1. Y3Zn4Si4 in Immm, (011) surface: r2SCAN surface energy σ 1.00 J/m²
2. Sc3Zr2In3 in P63/mcm, (10-10) surface: r2SCAN surface energy σ 1.27 J/m²
3. Al₂OY₄(001) slab in I4/mmm: r2SCAN surface energy σ 0.78 J/m²
4. CaPb₃Se₄(110) slab in Pm3̄m: r2SCAN+rVV10 surface energy σ 0.51 J/m²
5. AgBaO₂(112) slab in P4/mmm: r2SCAN surface energy σ 0.81 J/m²
6. Ba₂In₂Se₅(100) slab in Pbca: r2SCAN+rVV10 surface energy σ 0.50 J/m²
7. S₂Tl₃(201) slab in Pm: r2SCAN+rVV10 surface energy σ 0.35 J/m²
8. Ni₂Sc(331) slab in Fd3̄m, no spin: r2SCAN surface energy σ 2.08 J/m²
9. GaSr₂(210) slab in Pnma: r2SCAN+rVV10 surface energy σ 0.61 J/m²
10. Ag₂LaSb₂(111) slab in Cmcm: r2SCAN+rVV10 surface energy σ 0.99 J/m²
11. BSn₃Zr₅(112̄0) slab in P6₃/mcm: r2SCAN surface energy σ 1.57 J/m²
12. CuPdS₃Sb(100) slab in P2₁2₁2₁: r2SCAN surface energy σ 0.41 J/m²